Calculated properties

crystal; system; method; remark; activation barrier (from the adsorbed state) [eV]; transition-state energy (relative to the separated reactants) [eV]; reverse barrier [eV]; overall barrier (largest rise from any state to a later one) [eV]
amorphous SiO2 slab terminated with OH at an areal density of 4.1 nm⁻²; etch step (*O)3SiF + CF4(g) → (*O)2SiF2 + *OCF3 (CF4 breaking the Si-O back bond), at the Si that starts bonded to F at 1.58, O at 1.60, O at 1.61 and O at 1.63 Å, whose 1.63 Å bond breaks, 1.45 nm² cell; HSE06-D3(BJ)//r²SCAN+rVV10; "r2SCAN+rVV10 missed its lab check on barriers; one patch of a glass that a learned potential made; one site of one small amorphous model; the reference surface relaxed to a lower form; the surface is metastable, as it has a lower form"; 3.29; 3.04; 4.39; 3.29